Simulation summary

binary-encounter-Bethe (BEB) theory on G0W0 levels//ωB97X-D3(BJ) run on gaseous SiF3(SMe), name: trifluoro(methanethiolato)silane (remark: not checked against measurements) finished: total cross section for ionization by electron impact at 100 eV = 11.7 Å², total cross section for ionization by electron impact at 200 eV = 9.90 Å², total cross section for ionization by electron impact at 500 eV = 6.13 Å², total cross section for ionization by electron impact at 1000 eV = 3.80 Å²
binary-encounter-Bethe (BEB) theory on G0W0 levels//ωB97X-D3(BJ) run on gaseous YCl2I, name: dichloroiodoyttrium (remark: not checked against measurements) finished: total cross section for ionization by electron impact at 100 eV = 15.5 Å², total cross section for ionization by electron impact at 200 eV = 11.6 Å², total cross section for ionization by electron impact at 500 eV = 6.54 Å², total cross section for ionization by electron impact at 1000 eV = 3.89 Å²
binary-encounter-Bethe (BEB) theory on G0W0 levels//ωB97X-D3(BJ) run on gaseous RhFCl, name: chlorofluororhodium (remark: not checked against measurements) finished: total cross section for ionization by electron impact at 100 eV = 9.82 Å², total cross section for ionization by electron impact at 200 eV = 8.25 Å², total cross section for ionization by electron impact at 500 eV = 5.09 Å², total cross section for ionization by electron impact at 1000 eV = 3.15 Å²
binary-encounter-Bethe (BEB) theory on G0W0 levels//ωB97X-D3(BJ) run on gaseous MeCHO, name: acetaldehyde (remark: not checked against measurements) finished: total cross section for ionization by electron impact at 100 eV = 6.60 Å², total cross section for ionization by electron impact at 200 eV = 5.44 Å², total cross section for ionization by electron impact at 500 eV = 3.29 Å², total cross section for ionization by electron impact at 1000 eV = 2.02 Å²
binary-encounter-Bethe (BEB) theory on G0W0 levels//ωB97X-D3(BJ) run on gaseous NtBu, name: tert-butylnitrene (remark: not checked against measurements) finished: total cross section for ionization by electron impact at 100 eV = 12.8 Å², total cross section for ionization by electron impact at 200 eV = 10.2 Å², total cross section for ionization by electron impact at 500 eV = 5.99 Å², total cross section for ionization by electron impact at 1000 eV = 3.63 Å²
binary-encounter-Bethe (BEB) theory on G0W0 levels//ωB97X-D3(BJ) run on gaseous TiCl3(OEt), name: trichloro(ethoxo)titanium (remark: not checked against measurements) finished: total cross section for ionization by electron impact at 100 eV = 20.2 Å², total cross section for ionization by electron impact at 200 eV = 16.1 Å², total cross section for ionization by electron impact at 500 eV = 9.43 Å², total cross section for ionization by electron impact at 1000 eV = 5.71 Å²
binary-encounter-Bethe (BEB) theory on G0W0 levels//ωB97X-D3(BJ) run on gaseous AlCl3(NHMe2), name: trichloro(dimethylamine)aluminium (remark: not checked against measurements) finished: total cross section for ionization by electron impact at 100 eV = 20.3 Å², total cross section for ionization by electron impact at 200 eV = 15.7 Å², total cross section for ionization by electron impact at 500 eV = 9.01 Å², total cross section for ionization by electron impact at 1000 eV = 5.41 Å²
binary-encounter-Bethe (BEB) theory on G0W0 levels//ωB97X-D3(BJ) run on gaseous SnO(OH), name: hydroxooxotin (remark: not checked against measurements) finished: total cross section for ionization by electron impact at 100 eV = 7.32 Å², total cross section for ionization by electron impact at 200 eV = 5.95 Å², total cross section for ionization by electron impact at 500 eV = 3.56 Å², total cross section for ionization by electron impact at 1000 eV = 2.18 Å²